Simulation summary

When Co(CO)3(NO) adsorbed on the Si-terminated CoSi2(111) surface pre-covered by 2.7 Co nm⁻² (slab area 1.12 × 10⁻¹⁴ cm² per cell) is calculated with rev-vdW-DF2 (remark: an adsorbed state may be short-lived; it may split as it lands), the length of the longest Co-C bond within the adsorbed species is 1.86 Å, the length of the longest C-O bond within the adsorbed species is 1.20 Å, the intramolecular Co–N bond length of the adsorbed species is 1.84 Å and the intramolecular N–O bond length of the adsorbed species is 1.20 Å.
When Co(CH2CHCH2)(CO)3 adsorbed on the CH3-precovered (6.3 nm⁻²), Al/Co-terminated CoAl(110) surface (slab area 1.6 × 10⁻¹⁴ cm² per cell) is calculated with rev-vdW-DF2 (remark: the program warned about an electronic state), the length of the longest Co-C bond within the adsorbed species is 2.12 Å, the maximum C–C bond distance in the adsorbate is 1.42 Å and the length of the longest C-O bond within the adsorbed species is 1.16 Å.